Calculated properties

1. Mg8Rh2Cu in C2/m: r2SCAN mean Bader charge on magnesium atoms 1.42 e, mean Bader charge on rhodium atoms -4.23 e, mean Bader charge on copper atoms -2.94 e
2. KAcS2 in R-3m, rhombohedral: r2SCAN+rVV10 mean Bader charge on potassium atoms 0.81 e, mean Bader charge on actinium atoms 2.06 e, mean Bader charge on sulfur atoms -1.44 e
3. La5ZnSe4 in I4/mmm, tetragonal: r2SCAN+rVV10 mean Bader charge on lanthanum atoms 1.49 e, mean Bader charge on zinc atoms -1.40 e, mean Bader charge on selenium atoms -1.51 e
4. Th6IrCl15 in Im-3m: r2SCAN+rVV10 mean Bader charge on thorium atoms 2.27 e, mean Bader charge on iridium atoms -2.96 e, mean Bader charge on chlorine atoms -0.71 e
5. MgMnSb in Pnma, orthorhombic: r2SCAN mean Bader charge on magnesium atoms 1.55 e, mean Bader charge on manganese atoms 0.20 e, mean Bader charge on antimony atoms -1.76 e
6. Nb4InB2S in P-6m2, hexagonal: r2SCAN mean Bader charge on niobium atoms 1.26 e, mean Bader charge on indium atoms -0.53 e, mean Bader charge on boron atoms -1.64 e, mean Bader charge on sulfur atoms -1.24 e
7. Pd2Si in R-3m, rhombohedral: r2SCAN mean Bader charge on palladium atoms -0.41 e, mean Bader charge on silicon atoms 0.83 e
8. Sc3IrO in R-3c, rhombohedral: r2SCAN mean Bader charge on scandium atoms 1.54 e, mean Bader charge on iridium atoms -3.09 e, mean Bader charge on oxygen atoms -1.52 e
9. Cu(BF4)F in P4/n, tetragonal: r2SCAN+U mean Bader charge on copper atoms 1.53 e, mean Bader charge on boron atoms 2.52 e, mean Bader charge on fluorine atoms -0.81 e
10. La4AsN2Te2 in C2/m, monoclinic: r2SCAN+rVV10 mean Bader charge on lanthanum atoms 1.76 e, mean Bader charge on arsenic atoms -1.31 e, mean Bader charge on nitrogen atoms -1.66 e, mean Bader charge on tellurium atoms -1.22 e
11. HfIrGe in P-62m, hexagonal: r2SCAN mean Bader charge on hafnium atoms 1.70 e, mean Bader charge on iridium atoms -1.24 e, mean Bader charge on germanium atoms -0.45 e
12. ZnV2O6 in P-31m: r2SCAN mean Bader charge on zinc atoms 1.48 e, mean Bader charge on vanadium atoms 2.36 e, mean Bader charge on oxygen atoms -1.03 e
13. Sr3Pd2Zn3 in Cmcm: r2SCAN mean Bader charge on strontium atoms 1.30 e, mean Bader charge on palladium atoms -1.25 e, mean Bader charge on zinc atoms -0.46 e
14. Mg11Ir4In9 in Cmmm, orthorhombic: r2SCAN mean Bader charge on magnesium atoms 1.54 e, mean Bader charge on iridium atoms -2.25 e, mean Bader charge on indium atoms -0.88 e
15. La2TaIr3Si4 in P-4m2: r2SCAN mean Bader charge on lanthanum atoms 1.58 e, mean Bader charge on tantalum atoms 1.06 e, mean Bader charge on iridium atoms -1.87 e, mean Bader charge on silicon atoms 0.35 e
16. TlBaNpS4 in I4mm, tetragonal: r2SCAN+rVV10 mean Bader charge on thallium atoms 0.67 e, mean Bader charge on barium atoms 1.54 e, mean Bader charge on neptunium atoms 2.01 e, mean Bader charge on sulfur atoms -1.05 e